First-principles data

With r2SCAN, we obtain for Tl2Ga4Te9(111) in P4/m, no. 83 a surface energy of 0.22 J/m².
Calculations on SiB4CP4(0001) in R3m, no. 160 with r2SCAN (remark: may be polar) yield a surface energy of 2.86 J/m².
With r2SCAN, we obtain for the (130) surface of CsVN2 in C2/c a surface energy of 0.30 J/m².
With r2SCAN, we obtain for the (113) surface of GaSiSb in P41212 a surface energy of 0.74 J/m².
With r²SCAN+rVV10, we obtain for CaPb4Se5(112) in I4/m, no. 87 a surface energy of 0.47 J/m².
With r2SCAN, we obtain for AlSi2(101) in I41/amd, no. 141 a surface energy of 0.95 J/m².
Calculations on the (123) surface of Tl2Cd3Te4 in Ibam with r2SCAN yield a surface energy of 0.22 J/m².
Calculations on the (001) surface of PrRe2SiC in Cmcm with r2SCAN yield a surface energy of 2.19 J/m².
With r²SCAN+rVV10, we obtain for the (10-1) surface of Tl2PdAs4Se8 in P-1 (remark: perhaps lowered by a distortion) a surface energy of 0.19 J/m².
Calculations on La2BiO2(112) in Cmce, no. 64 with r²SCAN+rVV10 yield a surface energy of 0.95 J/m².
With r²SCAN+rVV10, we obtain for Ag3SnGe3SiP6(121) in Cm, no. 8 (remark: may be polar) a surface energy of 1.02 J/m².
With r2SCAN, we obtain for the (211) surface of La4Rh6O19 in I23 a surface energy of 1.30 J/m².